Si(001) 2x1 (rest of the surface covered with H), reaction F* + H* → HF(g) (recombinative desorption) at facing atoms of two dimer rows (Ge-F and Ge-H), 2.36 nm² cell
functional: r2SCAN+rVV10
TS bond length of the new F-H bond: 1.19 Å
TS bond length of the scissile Ge-H bond: 1.90 Å
TS bond length of the scissile Ge-F bond: 2.16 Å
TS imaginary frequency (lower bound): 919 cm⁻¹